Simulation summary

crystal; space group; functional; result; measured
orthorhombic AgCsIBr; Cmcm; r2SCAN+rVV10; "density 5.11 g/cm^3; E_hull (compound itself excluded from the hull) 23 meV atom⁻¹; crystal binding energy relative to isolated atoms 2.86 eV per atom"; -
trigonal AuYSiH; P3m1; PBEsol; "density 8.70 g/cm^3; DOS at the Fermi level 0.40 per eV per atom"; -
cubic Pt3Ta; Pm-3m; r2SCAN; "density 20.32 g/cm^3; crystal binding energy relative to isolated atoms 6.82 eV per atom; DOS at the Fermi level 1.307 per eV per atom"; -
1T-NbS2; P-3m1; r2SCAN; "density 4.27 g/cm^3; crystal binding energy relative to isolated atoms 5.28 eV per atom; DOS at the Fermi level 0.669 per eV per atom"; "NbS2 (phase not stated): cohesive energy = 5.68 eV per atom; NbS2 (rhombohedral, R3m): density = 4.4 g/cm³ (298 K)"
hexagonal GaSr3N3; P63/m; r2SCAN; "density 4.64 g/cm^3; E_hull (compound itself excluded from the hull) -30 meV atom⁻¹; crystal binding energy relative to isolated atoms 4.03 eV per atom"; density = 4.616 g/cm³ (hexagonal, 235 K, calculated from X-ray cell)
monoclinic Sn3SeS2; P21/c; r2SCAN; "density 5.21 g/cm^3; E_hull (compound itself excluded from the hull) 3 meV atom⁻¹; crystal binding energy relative to isolated atoms 3.51 eV per atom"; -
monoclinic ScTeI; P21/m; r2SCAN+D4; "density 4.89 g/cm^3; E_hull (compound itself excluded from the hull) 23 meV atom⁻¹"; -
Ge2TeI2; P-3m1; r2SCAN+rVV10; "density 5.50 g/cm^3; E_hull (compound itself excluded from the hull) 35 meV atom⁻¹; crystal binding energy relative to isolated atoms 2.88 eV per atom"; -